Relaxed structures from a DFT study of these cases:
- an O vacancy with added S near the interface of amorphous HfO2 on amorphous In2O3
- an O vacancy near the interface of amorphous HfO2 on amorphous In2O3

They can include metastable forms and reference structures, such as a clean host or a free molecule. Learned potentials proposed many of the starting structures, and made any amorphous part.

A periodic cell (Hf40In52O157S, charge +5, net moment 1 μB), relaxed in r2SCAN:
250
Lattice="11 0 0 0 11 0 0 0 26.2338" pbc="T T T"
Hf 7.699 8.182 0.223
O 5.814 9.52 0.233
Hf 5.521 5.507 0.279
In 1.794 5.645 0.428
O 9.483 7.174 0.438
O 10.749 4.636 0.544
O 3.823 6.476 0.508
In 9.787 0.282 0.606
O 1.025 0.826 0.596
O 7.667 0.942 0.696
O 2.568 3.683 0.974
O 2.651 9.602 1.184
In 4.302 8.335 1.335
In 5.677 0.381 1.373
In 0.681 2.897 1.525
O 3.692 1.279 1.572
O 6.413 7.266 1.599
O 8.605 9.506 1.596
O 9.86 1.961 1.922
In 7.857 2.84 1.933
In 10.692 8.538 1.879
O 5.44 4.652 2.059
O 1.113 6.984 2.065
In 10.008 5.67 2.362
In 2.078 0.152 2.499
O 6 2.068 2.603
In 4.096 3.08 2.678
O 8.194 4.731 2.937
O 0.715 4.638 3.055
O 0.16 10.191 3.153
O 5.59 10.161 3.189
O 4.155 7.418 3.309
In 7.506 9.203 3.31
O 1.248 1.889 3.402
In 6.132 6.115 3.383
O 9.628 7.496 3.456
In 2.213 6.327 3.718
O 8.163 1.95 3.926
In 10.165 1.332 4.011
O 3.291 4.465 4.141
In 6.285 0.94 4.522
O 6.896 7.676 4.515
O 2.642 10.46 4.548
O 4.248 1.948 4.601
In 1.356 3.563 4.737
In 4.23 8.964 4.784
O 7.911 10.476 4.898
In 8.097 3.76 4.972
In 0.763 9.505 5.099
O 10.266 3.186 5.2
O 6.179 5.042 5.199
O 2.155 7.877 5.184
In 8.829 7.419 5.437
In 4.702 3.661 5.738
O 10.675 0.347 5.801
O 1.223 5.404 5.938
O 8.769 5.46 5.889
In 3.181 0.822 6.12
O 6.649 2.471 6.087
O 5.068 10.64 6.121
O 10.248 8.711 6.367
O 1.838 2.561 6.537
O 4.55 7.868 6.636
In 8.935 10.36 6.68
In 10.458 4.721 6.777
In 6.016 6.302 6.955
In 2.604 6.691 6.987
O 7.541 7.931 7.129
O 4.13 5.136 7.165
O 4.227 2.257 7.437
In 0.262 1.537 7.554
O 1.863 10.919 7.666
In 6.084 1.451 7.815
In 5.671 9.387 7.778
O 9.928 3.086 7.976
O 7.397 10.811 8.066
In 2.852 3.544 8.309
O 9.634 5.854 8.419
O 1.503 7.766 8.367
O 10.043 10.978 8.523
O 7.067 5.261 8.64
In 0.485 9.467 8.659
O 1.909 5.289 8.834
In 8.088 7.217 9.053
O 4.733 10.988 9.076
O 5.962 7.86 9.154
O 1.481 2.158 9.38
In 8.964 4.048 9.531
In 0.262 6.458 9.508
In 2.74 0.444 9.637
O 6.688 2.29 9.641
O 9.954 8.246 9.765
In 8.521 0.284 9.984
O 4.078 4.027 10.061
In 6.029 4.295 10.116
O 1.509 9.993 10.473
O 9.356 2.119 10.695
O 10.583 4.77 10.699
In 2.857 5.576 10.697
In 5.534 0.971 10.916
O 6.795 10.285 10.901
In 0.386 2.796 11.112
In 5.831 8.397 11.113
O 3.816 7.503 11.159
O 7.756 7.372 11.269
O 3.589 1.256 11.445
O 7.706 4.439 11.395
O 1.183 6.814 11.459
In 9.601 8.339 11.823
O 1.983 4.058 11.899
In 2.099 8.656 11.918
O 9.161 10.409 11.884
O 5.533 5.811 12.069
O 6.727 1.439 12.541
In 8.346 2.754 12.534
O 0.891 1.483 12.814
In 0.242 5.407 12.799
In 7.665 5.971 12.932
S 4.331 6.249 12.904
In 2.867 2.434 13.025
O 10.254 3.63 13.075
O 0.25 8.932 13.151
O 6 8.861 13.156
In 7.338 10.519 13.194
O 9.563 6.795 13.304
In 10.488 10.897 13.423
O 3.306 9.19 13.499
O 4.05 4.984 13.817
O 9.229 1.509 14.056
O 7.26 3.643 14.316
O 1.676 3.745 14.423
O 8.958 9.452 14.54
O 3.747 1.202 14.577
Hf 0.133 2.548 14.69
O 6.422 6.218 14.656
O 0.803 6.325 14.678
Hf 4.805 8.338 14.749
In 2.379 10.549 14.768
Hf 10.557 8.005 15.076
O 6.958 0.376 15.161
O 0.558 0.473 15.204
Hf 5.547 4.29 15.215
Hf 2.387 5.364 15.542
O 1.337 8.82 15.58
Hf 8.056 2.172 15.712
O 9.724 3.564 15.736
O 6.495 8.585 15.82
O 3.522 7.09 15.891
O 3.716 3.816 16.034
O 4.02 9.799 16.014
Hf 5.029 0.691 16.216
O 9.163 6.469 16.179
O 6.037 2.582 16.394
Hf 8.163 10.014 16.471
O 9.233 0.781 16.614
Hf 7.231 6.868 16.616
O 0.957 2.402 16.687
O 10.083 9.179 16.834
O 5.874 5.278 16.903
Hf 9.455 4.717 17.337
Hf 2.36 8.48 17.272
O 1.816 5.034 17.362
Hf 0.175 0.735 17.47
O 6.336 10.75 17.495
O 3.717 1.146 17.636
O 8.171 3.169 17.607
Hf 2.658 3.038 17.73
O 7.908 8.347 17.824
O 1.596 10.318 17.817
O 0.798 7.446 18.041
Hf 6.428 3.901 18.263
O 7.78 5.591 18.359
O 4.516 3.41 18.609
O 10.706 4.467 18.789
O 8.592 10.35 18.792
Hf 10.041 8.598 18.855
O 1.564 1.592 18.999
O 10.136 1.572 19.052
O 3.278 8.986 19.06
Hf 6.65 9.667 19.129
O 5.903 7.811 19.329
Hf 2.997 0.077 19.389
Hf 1.292 5.824 19.381
O 2.194 3.858 19.636
O 3.23 6.246 19.563
O 5.007 10.636 19.949
O 9.095 7.254 19.955
Hf 0.284 2.916 20.15
O 6.186 4.489 20.214
O 10.602 9.93 20.234
Hf 7.195 6.444 20.31
Hf 8.982 0.599 20.419
O 7.229 1.826 20.548
Hf 4.078 7.688 20.487
Hf 4.134 3.635 20.569
O 0.536 7.444 20.559
O 3.737 1.667 20.775
O 7.266 10.241 21.036
O 0.353 4.904 21.178
O 2.016 10.697 21.199
O 8.509 5.123 21.303
O 9.614 2.483 21.358
O 5.506 6.719 21.532
Hf 5.675 0.76 21.551
Hf 0.902 9.082 21.738
Hf 9.967 6.518 21.843
Hf 7.507 3.494 21.853
O 1.132 2.445 21.981
O 3.243 4.725 21.997
O 7.839 7.567 22.043
O 2.822 8.056 22.024
O 5.419 2.828 22.194
O 9.365 0.11 22.36
O 10.053 8.512 22.635
O 4.284 10.927 22.728
Hf 2.505 1.042 22.817
Hf 8.089 9.552 22.882
Hf 1.372 4.422 23.012
O 6.493 4.806 23.194
O 0.725 6.468 23.15
Hf 10.272 1.753 23.291
Hf 6.48 6.835 23.424
O 6.817 0.355 23.468
O 8.299 2.879 23.57
Hf 4.488 4.371 23.619
O 6.178 8.867 23.625
O 0.834 0.559 23.803
O 3.004 2.815 23.796
O 1.185 9.017 23.826
O 9.307 6.254 23.923
O 4.577 6.411 24.015
Hf 2.642 7.312 24.001
O 10.867 3.6 24.069
O 2.492 5.221 24.53
Hf 5.018 10.306 24.537
Hf 10.485 7.862 24.686
O 8.592 8.953 24.786
O 3.125 0.416 24.863
O 9.331 1.091 24.983
O 3.528 8.907 24.962
Hf 7.396 1.758 25.056
In 9.32 4.588 25.169
O 6.915 6.564 25.429
O 5.448 1.141 25.541
O 4.917 3.876 25.529
O 1.26 7.354 25.596
Hf 1.765 10.099 25.567
In 3.475 2.242 25.867
O 7.746 3.607 26.137
O 10.84 9.518 26.19

A periodic cell (Hf40In52O157S, charge +6), relaxed in r2SCAN:
250
Lattice="11 0 0 0 11 0 0 0 26.2338" pbc="T T T"
Hf 7.696 8.21 0.212
O 5.817 9.523 0.217
Hf 5.499 5.506 0.255
In 1.783 5.649 0.406
O 9.479 7.184 0.427
O 10.75 4.639 0.54
O 3.815 6.488 0.521
In 9.787 0.29 0.587
O 1.031 0.818 0.597
O 7.667 0.948 0.679
O 2.568 3.688 0.963
O 2.659 9.59 1.187
In 5.689 0.375 1.367
In 4.327 8.342 1.355
In 0.687 2.893 1.521
O 3.697 1.27 1.562
O 6.444 7.312 1.641
O 8.601 9.521 1.59
O 9.866 1.963 1.908
In 7.865 2.83 1.921
In 10.658 8.55 1.872
O 5.444 4.642 2.028
O 1.052 6.972 2.067
In 10.016 5.682 2.353
In 2.088 0.14 2.5
O 6.01 2.062 2.6
In 4.105 3.063 2.663
O 8.198 4.726 2.939
O 0.71 4.632 3.061
O 5.605 10.12 3.168
O 0.157 10.181 3.156
O 4.154 7.389 3.305
In 7.506 9.111 3.302
O 1.246 1.873 3.398
In 6.206 6.06 3.351
O 9.532 7.516 3.448
In 2.237 6.3 3.664
O 8.175 1.903 3.907
In 10.176 1.288 3.992
O 3.283 4.424 4.129
In 6.304 0.884 4.501
O 2.643 10.403 4.54
O 4.257 1.881 4.575
O 6.848 7.62 4.58
In 1.344 3.544 4.736
In 4.242 8.914 4.787
O 7.915 10.406 4.887
In 8.104 3.715 4.96
O 6.175 4.962 5.148
In 0.76 9.455 5.083
O 10.252 3.153 5.201
O 2.137 7.813 5.167
In 8.806 7.403 5.467
In 4.705 3.59 5.704
O 10.688 0.307 5.796
O 8.728 5.439 5.912
O 1.186 5.336 5.978
In 3.201 0.759 6.101
O 6.667 2.417 6.067
O 5.074 10.566 6.115
O 10.24 8.671 6.376
O 1.85 2.495 6.511
O 4.532 7.82 6.661
In 8.945 10.343 6.669
In 10.416 4.664 6.789
In 6.001 6.266 6.836
In 2.596 6.629 6.952
O 4.103 5.069 7.117
O 7.47 7.941 7.197
O 4.251 2.195 7.405
In 0.29 1.485 7.546
O 1.899 10.859 7.675
In 6.123 1.434 7.815
In 5.67 9.352 7.794
O 9.92 3.011 7.98
O 7.43 10.792 8.075
In 2.864 3.482 8.236
O 1.507 7.684 8.352
O 9.569 5.77 8.464
O 10.099 10.931 8.518
O 6.947 5.353 8.564
In 0.527 9.407 8.642
O 1.862 5.186 8.812
O 4.788 0.005 9.095
In 8.044 7.17 9.065
O 5.815 7.925 9.321
O 1.503 2.093 9.379
In 0.231 6.419 9.474
In 2.78 0.385 9.642
O 6.721 2.366 9.604
In 8.996 3.959 9.56
O 9.955 8.226 9.737
In 8.604 0.239 9.963
O 4.087 3.919 10.05
In 6.018 4.357 10.061
O 1.608 9.862 10.461
O 9.364 2.064 10.722
O 10.654 4.687 10.692
In 2.688 5.28 10.701
In 5.547 1.093 10.899
O 6.879 10.46 10.929
In 0.386 2.688 11.116
In 6.075 8.572 11.175
O 7.739 4.446 11.318
O 7.822 7.361 11.268
O 1.105 6.792 11.424
O 3.592 1.191 11.466
O 3.594 6.853 11.837
In 9.64 8.313 11.811
O 9.201 10.383 11.906
O 1.94 3.899 11.97
In 1.983 8.608 12.033
O 5.683 5.867 12.084
In 8.329 2.771 12.515
O 6.645 1.554 12.599
O 0.875 1.434 12.844
In 0.204 5.382 12.814
S 4.563 6.42 12.93
In 7.729 5.876 12.988
In 2.863 2.335 13.06
O 10.224 3.614 13.082
O 0.221 8.914 13.198
O 6.024 9.007 13.167
In 7.386 10.661 13.226
O 9.561 6.789 13.324
O 3.306 9.173 13.482
In 10.469 10.883 13.488
O 4.005 5.182 13.666
O 9.181 1.508 14.042
O 7.288 3.804 14.259
O 1.645 3.771 14.443
O 3.727 1.181 14.601
O 0.797 6.357 14.649
O 8.978 9.484 14.584
Hf 0.127 2.558 14.703
O 6.404 6.309 14.669
Hf 4.851 8.378 14.774
In 2.376 10.527 14.797
Hf 10.541 8.018 15.124
O 6.961 0.422 15.185
O 0.56 0.481 15.231
Hf 5.526 4.377 15.188
Hf 2.375 5.416 15.52
O 1.34 8.817 15.595
Hf 8.054 2.227 15.704
O 9.714 3.6 15.723
O 6.526 8.645 15.837
O 3.718 3.875 15.945
O 3.548 7.124 15.88
O 4.037 9.825 16.018
Hf 5.037 0.725 16.229
O 9.174 6.511 16.187
O 6.034 2.653 16.318
Hf 8.172 10.068 16.506
O 9.229 0.847 16.608
Hf 7.239 6.915 16.636
O 0.936 2.424 16.689
O 5.867 5.325 16.889
O 10.106 9.252 16.869
Hf 9.451 4.742 17.339
O 1.826 5.066 17.34
Hf 2.372 8.492 17.296
Hf 0.175 0.742 17.48
O 6.333 10.796 17.511
O 3.724 1.196 17.631
O 8.156 3.201 17.598
Hf 2.641 3.068 17.716
O 7.925 8.381 17.836
O 1.627 10.342 17.804
O 0.793 7.467 18.035
Hf 6.416 3.947 18.248
O 7.778 5.623 18.35
O 4.502 3.467 18.57
O 10.709 4.493 18.775
O 8.585 10.393 18.788
Hf 10.05 8.623 18.875
O 1.567 1.62 18.983
O 10.137 1.598 19.05
O 3.287 9.011 19.066
Hf 6.646 9.693 19.14
O 5.905 7.831 19.319
Hf 3.002 0.105 19.391
Hf 1.288 5.851 19.381
O 3.223 6.28 19.546
O 2.19 3.883 19.615
O 5.007 10.659 19.95
O 9.088 7.279 19.959
Hf 0.282 2.94 20.147
O 6.178 4.513 20.197
O 10.606 9.964 20.233
Hf 7.192 6.468 20.317
Hf 8.976 0.632 20.419
O 7.226 1.849 20.545
Hf 4.132 3.661 20.549
O 0.529 7.476 20.55
Hf 4.079 7.708 20.49
O 3.742 1.696 20.752
O 7.265 10.261 21.033
O 0.354 4.929 21.165
O 2.02 10.719 21.187
O 8.508 5.142 21.292
O 9.612 2.51 21.352
O 5.504 6.743 21.534
Hf 5.674 0.786 21.553
Hf 0.903 9.108 21.742
Hf 7.508 3.516 21.849
Hf 9.961 6.54 21.844
O 1.134 2.468 21.967
O 3.241 4.743 21.979
O 7.837 7.584 22.044
O 2.815 8.073 22.018
O 5.415 2.855 22.182
O 9.358 0.134 22.353
O 10.051 8.534 22.63
O 4.279 10.95 22.72
Hf 2.498 1.06 22.815
Hf 8.088 9.574 22.879
Hf 1.368 4.44 23.004
O 0.715 6.484 23.147
O 6.495 4.827 23.185
Hf 10.267 1.773 23.285
Hf 6.483 6.852 23.432
O 6.812 0.376 23.457
O 8.295 2.899 23.563
Hf 4.486 4.384 23.6
O 6.179 8.884 23.617
O 0.826 0.574 23.783
O 3.002 2.831 23.787
O 1.186 9.031 23.824
O 9.293 6.273 23.92
O 4.58 6.42 24.02
Hf 2.643 7.329 23.996
O 10.865 3.621 24.059
O 2.491 5.236 24.519
Hf 5.012 10.319 24.527
Hf 10.485 7.878 24.682
O 8.594 8.974 24.779
O 3.115 0.424 24.856
O 9.328 1.111 24.972
Hf 7.39 1.775 25.047
O 3.531 8.917 24.952
In 9.318 4.604 25.166
O 6.898 6.586 25.443
O 5.444 1.148 25.536
O 4.914 3.88 25.509
O 1.264 7.37 25.592
Hf 1.772 10.097 25.578
In 3.475 2.245 25.858
O 7.746 3.618 26.133
O 10.839 9.525 26.182

A periodic cell (Hf40In52O157S, charge +4), relaxed in r2SCAN:
250
Lattice="11 0 0 0 11 0 0 0 26.2338" pbc="T T T"
Hf 7.703 8.169 0.229
O 5.813 9.519 0.24
Hf 5.526 5.51 0.286
In 1.8 5.642 0.439
O 9.488 7.167 0.443
O 10.747 4.632 0.541
O 3.826 6.478 0.498
In 9.791 0.275 0.618
O 1.022 0.832 0.593
O 7.667 0.933 0.704
O 2.566 3.682 0.976
O 2.649 9.613 1.179
In 4.291 8.336 1.33
In 5.668 0.388 1.375
In 0.676 2.898 1.528
O 3.688 1.287 1.576
O 6.401 7.251 1.581
O 8.611 9.496 1.599
O 9.855 1.958 1.93
In 7.853 2.844 1.937
In 10.714 8.529 1.882
O 5.435 4.666 2.073
O 1.16 6.997 2.058
In 10.001 5.661 2.36
In 2.071 0.162 2.499
O 5.994 2.077 2.597
In 4.092 3.094 2.683
O 8.188 4.735 2.929
O 0.715 4.644 3.044
O 0.163 10.195 3.145
O 5.579 10.188 3.194
O 4.159 7.444 3.314
In 7.501 9.263 3.311
O 1.246 1.902 3.403
In 6.099 6.149 3.398
O 9.688 7.476 3.455
In 2.199 6.347 3.744
O 8.152 1.984 3.934
In 10.153 1.358 4.027
O 3.291 4.494 4.141
In 6.272 0.977 4.539
O 6.931 7.706 4.478
O 4.247 1.994 4.609
O 2.639 10.501 4.55
In 1.358 3.579 4.737
In 4.217 9 4.787
O 7.911 10.526 4.896
In 8.089 3.795 4.977
In 0.766 9.54 5.106
O 10.27 3.209 5.196
O 6.181 5.104 5.228
O 2.164 7.914 5.185
In 8.845 7.431 5.415
In 4.7 3.716 5.75
O 10.663 0.369 5.805
O 1.23 5.439 5.919
O 8.794 5.479 5.876
In 3.179 0.865 6.132
O 6.644 2.517 6.092
O 5.06 10.68 6.108
O 10.251 8.735 6.343
O 1.831 2.597 6.546
O 4.551 7.92 6.632
In 8.916 10.355 6.69
In 10.473 4.741 6.781
In 6.008 6.36 7.021
In 2.607 6.726 7.002
O 7.589 7.977 7.096
O 4.134 5.187 7.178
O 4.225 2.313 7.434
In 0.251 1.563 7.558
O 1.859 10.951 7.662
In 6.087 1.528 7.841
In 5.65 9.445 7.79
O 9.916 3.111 7.975
O 7.376 10.86 8.062
O 1.47 7.801 8.334
In 2.857 3.582 8.351
O 9.647 5.877 8.405
O 10.021 0.001 8.515
O 7.08 5.27 8.677
In 0.478 9.503 8.665
O 1.933 5.341 8.85
In 8.118 7.257 9.031
O 4.719 0.043 9.059
O 5.997 7.854 9.081
O 1.472 2.184 9.376
In 8.937 4.071 9.532
In 0.27 6.473 9.507
In 2.728 0.473 9.648
O 6.671 2.345 9.672
O 9.966 8.277 9.743
In 8.507 0.292 9.998
O 4.07 4.068 10.077
In 6.016 4.369 10.196
O 1.45 10.069 10.485
O 9.344 2.131 10.698
O 10.559 4.786 10.692
In 2.888 5.666 10.741
In 5.534 0.987 10.922
O 6.76 10.274 10.88
O 3.773 7.707 10.96
In 0.371 2.808 11.118
In 5.769 8.373 11.07
O 7.77 7.419 11.219
O 7.72 4.464 11.438
O 3.591 1.282 11.451
O 1.143 6.861 11.455
In 9.636 8.338 11.803
O 1.944 4.071 11.883
In 2.134 8.693 11.868
O 9.15 10.4 11.878
O 5.545 5.871 12.03
O 6.754 1.415 12.534
In 8.345 2.77 12.557
O 0.893 1.48 12.819
In 0.231 5.413 12.779
S 4.224 6.147 12.86
In 7.604 6.073 12.898
In 2.872 2.477 13.023
O 10.26 3.626 13.087
O 6.038 8.792 13.141
O 0.264 8.942 13.15
In 7.329 10.481 13.175
O 9.549 6.809 13.297
In 10.489 10.895 13.411
O 3.324 9.183 13.492
O 4.105 4.86 13.833
O 9.234 1.496 14.063
O 7.252 3.573 14.353
O 1.684 3.718 14.432
O 8.954 9.433 14.536
O 3.755 1.195 14.576
Hf 0.133 2.531 14.688
O 6.421 6.187 14.677
O 0.801 6.3 14.677
Hf 4.806 8.264 14.693
In 2.387 10.536 14.749
Hf 10.561 7.987 15.057
O 6.952 0.343 15.156
O 0.563 0.454 15.208
Hf 5.558 4.256 15.222
Hf 2.397 5.33 15.538
O 1.337 8.804 15.574
Hf 8.05 2.134 15.727
O 9.724 3.531 15.751
O 6.481 8.548 15.814
O 3.517 7.054 15.894
O 4.013 9.754 16.005
O 3.716 3.786 16.071
Hf 5.023 0.648 16.205
O 9.156 6.439 16.184
O 6.034 2.535 16.429
Hf 8.158 9.974 16.454
O 9.233 0.736 16.621
Hf 7.22 6.838 16.612
O 0.959 2.381 16.696
O 10.079 9.14 16.828
O 5.871 5.248 16.922
Hf 2.381 8.465 17.244
Hf 9.454 4.694 17.337
O 1.811 5.011 17.36
Hf 0.178 0.71 17.462
O 6.339 10.717 17.494
O 3.713 1.109 17.636
O 8.175 3.142 17.62
Hf 2.665 3.013 17.727
O 7.903 8.322 17.824
O 1.593 10.293 17.821
O 0.816 7.429 18.042
Hf 6.428 3.866 18.266
O 7.781 5.562 18.371
O 4.52 3.365 18.628
O 10.706 4.448 18.796
Hf 10.049 8.574 18.846
O 8.598 10.32 18.805
O 1.564 1.565 19.011
O 10.137 1.549 19.054
O 3.281 8.96 19.059
Hf 6.656 9.644 19.125
O 5.904 7.79 19.335
Hf 2.995 0.051 19.382
Hf 1.298 5.804 19.367
O 2.194 3.836 19.638
O 3.239 6.211 19.573
O 5.009 10.62 19.948
O 9.103 7.23 19.954
Hf 0.288 2.895 20.146
O 6.187 4.466 20.222
O 10.609 9.905 20.235
Hf 7.2 6.42 20.302
Hf 8.988 0.576 20.419
Hf 4.08 7.663 20.485
O 7.233 1.806 20.552
Hf 4.133 3.615 20.575
O 0.543 7.421 20.559
O 3.734 1.646 20.79
O 7.264 10.225 21.042
O 0.354 4.886 21.182
O 2.02 10.676 21.207
O 8.51 5.106 21.313
O 9.618 2.464 21.361
Hf 5.676 0.741 21.548
O 5.51 6.696 21.534
Hf 0.906 9.06 21.733
Hf 9.973 6.5 21.838
Hf 7.507 3.476 21.854
O 1.133 2.427 21.985
O 3.245 4.71 22.005
O 7.841 7.555 22.04
O 2.829 8.037 22.027
O 5.423 2.809 22.201
O 9.371 0.091 22.363
O 10.056 8.495 22.635
O 4.291 10.908 22.732
Hf 2.513 1.027 22.813
Hf 8.091 9.535 22.883
Hf 1.375 4.409 23.011
O 6.496 4.787 23.203
O 0.73 6.455 23.151
Hf 10.277 1.738 23.291
Hf 6.485 6.819 23.419
O 6.823 0.336 23.478
O 8.305 2.862 23.572
Hf 4.491 4.359 23.626
O 6.181 8.849 23.632
O 0.843 0.547 23.811
O 3.007 2.802 23.799
O 1.187 9.005 23.826
O 9.313 6.241 23.923
O 4.582 6.399 24.016
Hf 2.645 7.299 24.004
O 10.871 3.584 24.072
O 2.494 5.209 24.533
Hf 5.024 10.296 24.542
Hf 10.487 7.85 24.685
O 8.594 8.939 24.788
O 3.134 0.409 24.865
O 9.338 1.077 24.989
O 3.528 8.899 24.964
Hf 7.403 1.743 25.059
In 9.322 4.575 25.165
O 6.926 6.551 25.425
O 5.452 1.137 25.541
O 4.915 3.873 25.54
O 1.258 7.34 25.595
Hf 1.763 10.099 25.558
In 3.473 2.239 25.869
O 7.749 3.594 26.135
O 10.845 9.511 26.193

A periodic cell (Hf40In52O157S, charge +6), relaxed in r2SCAN:
250
Lattice="11 0 0 0 11 0 0 0 26.2338" pbc="T T T"
Hf 5.465 5.514 0.213
Hf 7.707 8.255 0.206
O 5.831 9.537 0.196
In 1.785 5.673 0.413
O 9.487 7.207 0.419
O 10.76 4.661 0.534
O 3.816 6.527 0.543
In 9.796 0.303 0.567
O 1.05 0.827 0.588
O 7.675 0.961 0.66
O 2.576 3.706 0.953
O 2.686 9.596 1.185
In 5.702 0.39 1.346
In 4.369 8.372 1.4
O 3.707 1.281 1.545
In 0.699 2.907 1.512
O 8.621 9.552 1.587
O 6.503 7.424 1.725
O 9.881 1.976 1.884
In 7.884 2.843 1.902
In 10.647 8.575 1.881
O 5.461 4.672 1.993
O 1.028 6.986 2.088
In 10.03 5.706 2.347
In 2.104 0.146 2.492
O 6.027 2.084 2.572
In 4.12 3.077 2.634
O 8.219 4.738 2.937
O 0.713 4.636 3.056
O 5.611 10.111 3.128
O 0.172 10.189 3.168
In 6.269 6.042 3.334
O 4.158 7.382 3.319
In 7.494 9.049 3.282
O 1.25 1.873 3.387
O 9.49 7.536 3.455
In 2.245 6.302 3.67
O 8.197 1.902 3.878
In 10.188 1.278 3.971
O 3.289 4.413 4.106
In 6.328 0.867 4.453
O 4.276 1.857 4.526
O 2.658 10.383 4.514
O 6.831 7.59 4.638
In 1.345 3.54 4.726
In 4.255 8.89 4.804
O 7.926 10.377 4.846
In 8.14 3.706 4.962
O 6.213 4.924 5.114
In 0.781 9.461 5.101
O 10.26 3.151 5.214
O 2.144 7.807 5.186
In 8.811 7.409 5.497
In 4.734 3.566 5.652
O 10.677 0.304 5.785
O 8.744 5.441 5.946
O 6.698 2.39 6.025
O 1.202 5.326 5.969
In 3.223 0.732 6.056
O 5.096 10.529 6.089
O 10.259 8.673 6.406
O 1.859 2.453 6.476
In 8.938 10.34 6.64
O 4.536 7.795 6.681
In 10.44 4.685 6.815
In 6.021 6.256 6.781
In 2.612 6.605 6.964
O 4.117 5.037 7.059
O 7.492 7.933 7.246
O 4.278 2.155 7.324
In 0.307 1.454 7.535
O 1.875 10.792 7.612
In 6.132 1.372 7.737
In 5.689 9.307 7.804
O 9.994 3.017 7.997
O 7.437 10.755 8.043
In 2.89 3.433 8.153
O 1.494 7.666 8.351
O 6.923 5.383 8.512
O 10.083 10.918 8.519
O 9.636 5.766 8.561
In 0.463 9.365 8.623
O 1.903 5.154 8.766
O 4.789 10.971 9.006
In 8.011 7.128 9.129
O 1.536 2.029 9.362
O 5.791 7.93 9.387
O 6.812 2.249 9.537
In 2.776 0.28 9.561
In 9.206 3.961 9.634
In 0.325 6.443 9.576
In 8.572 0.282 9.936
O 4.162 3.725 9.925
O 9.955 8.152 9.861
In 6.106 4.236 9.952
O 1.57 9.808 10.43
O 9.436 2.049 10.736
In 2.679 5.021 10.659
In 5.545 1.069 10.803
O 10.919 4.682 10.755
O 6.878 10.458 10.895
In 0.457 2.564 11.169
O 7.867 4.45 11.223
In 5.967 8.613 11.25
O 3.625 0.889 11.429
O 7.675 7.349 11.365
O 1.487 6.684 11.531
In 9.489 8.347 11.899
O 9.163 10.431 11.933
O 2.118 3.599 11.966
O 5.653 5.283 12.019
In 1.968 8.66 12.082
S 4.3 5.789 12.41
O 6.598 1.649 12.522
In 8.337 2.798 12.5
O 4.369 7.267 12.644
O 0.911 1.341 12.911
In 0.24 5.377 12.901
In 2.976 2.069 12.983
O 10.253 3.575 13.026
In 7.658 5.853 12.995
O 0.168 8.886 13.191
O 5.987 9.216 13.202
In 7.353 10.783 13.206
O 9.541 6.722 13.286
O 3.226 9.323 13.527
In 10.437 10.865 13.537
O 3.974 5.128 13.745
O 9.155 1.526 14.039
O 7.287 3.872 14.243
O 1.494 3.952 14.409
O 6.288 6.382 14.606
O 8.964 9.478 14.595
O 3.731 1.19 14.657
Hf 0.131 2.584 14.693
O 0.764 6.434 14.702
Hf 4.818 8.374 14.685
In 2.332 10.568 14.924
O 6.953 0.473 15.185
Hf 5.493 4.404 15.174
Hf 10.522 8.038 15.157
O 0.501 0.495 15.282
Hf 2.346 5.456 15.543
O 1.307 8.841 15.631
Hf 8.05 2.259 15.714
O 9.708 3.623 15.714
O 6.471 8.673 15.809
O 3.673 3.894 15.948
O 3.509 7.162 15.878
O 4.04 9.822 16.032
O 9.136 6.543 16.164
Hf 5.045 0.713 16.251
O 6.025 2.687 16.31
Hf 8.155 10.089 16.501
O 9.2 0.872 16.623
Hf 7.195 6.957 16.592
O 0.958 2.446 16.667
O 5.846 5.361 16.86
O 10.088 9.285 16.893
Hf 9.434 4.783 17.329
Hf 2.39 8.498 17.296
O 1.814 5.094 17.366
Hf 0.17 0.767 17.483
O 6.349 10.819 17.521
O 3.732 1.22 17.641
O 8.149 3.24 17.599
Hf 2.64 3.092 17.712
O 7.88 8.405 17.809
O 1.65 10.38 17.776
O 0.79 7.494 18.046
Hf 6.404 3.988 18.229
O 7.752 5.66 18.33
O 4.494 3.505 18.565
O 10.688 4.525 18.772
O 8.584 10.393 18.801
Hf 10.055 8.647 18.884
O 1.552 1.639 18.978
O 10.121 1.628 19.044
O 3.263 9.023 19.088
Hf 6.644 9.701 19.146
O 5.89 7.849 19.339
Hf 2.996 0.123 19.385
Hf 1.281 5.871 19.384
O 2.179 3.9 19.619
O 3.222 6.289 19.558
O 9.077 7.3 19.948
O 5.003 10.683 19.933
Hf 0.272 2.966 20.141
O 6.175 4.534 20.189
O 10.623 9.992 20.226
Hf 7.185 6.486 20.313
Hf 8.966 0.656 20.411
O 7.222 1.866 20.539
Hf 4.123 3.686 20.541
Hf 4.075 7.716 20.505
O 0.52 7.496 20.562
O 3.737 1.719 20.744
O 7.253 10.279 21.034
O 0.348 4.952 21.166
O 2.025 10.736 21.186
O 9.604 2.536 21.346
O 8.502 5.164 21.288
Hf 5.667 0.806 21.539
O 5.505 6.753 21.556
Hf 0.904 9.13 21.746
Hf 7.509 3.532 21.84
Hf 9.951 6.564 21.844
O 1.127 2.489 21.962
O 3.237 4.768 21.98
O 7.839 7.605 22.037
O 2.809 8.077 22.03
O 5.411 2.878 22.172
O 9.354 0.154 22.339
O 10.051 8.556 22.629
O 4.28 10.963 22.707
Hf 2.494 1.075 22.805
Hf 8.087 9.594 22.873
Hf 1.362 4.457 23.005
O 6.505 4.834 23.199
O 0.685 6.491 23.174
Hf 10.266 1.79 23.272
O 6.811 0.386 23.448
Hf 6.514 6.855 23.445
O 8.293 2.906 23.549
Hf 4.489 4.393 23.586
O 6.189 8.888 23.619
O 0.82 0.583 23.759
O 2.996 2.847 23.78
O 1.189 9.039 23.826
O 9.248 6.301 23.918
Hf 2.653 7.341 24.004
O 10.859 3.637 24.057
O 4.604 6.416 24.06
O 2.492 5.254 24.519
Hf 5.018 10.33 24.513
Hf 10.49 7.893 24.683
O 3.111 0.429 24.84
O 8.608 9.007 24.776
O 3.543 8.928 24.936
O 9.331 1.123 24.957
Hf 7.392 1.788 25.033
In 9.322 4.627 25.163
O 5.444 1.161 25.52
O 4.906 3.877 25.496
O 6.887 6.619 25.483
O 1.278 7.396 25.6
Hf 1.788 10.092 25.585
In 3.464 2.246 25.845
O 7.755 3.63 26.119
O 10.853 9.537 26.18
